## tetragonal YPd2Si2 (I4/mmm, tetragonal)
r²SCAN results
remark: not checked against measurements
(ρ₀λ)_a, constant mean free path: 14.9 ×10⁻¹⁶ Ω m²
ρλ along the c axis at constant λ: 7.55 ×10⁻¹⁶ Ω m²
direction-averaged ρ₀λ product (constant mean free path approximation): 11.2 ×10⁻¹⁶ Ω m²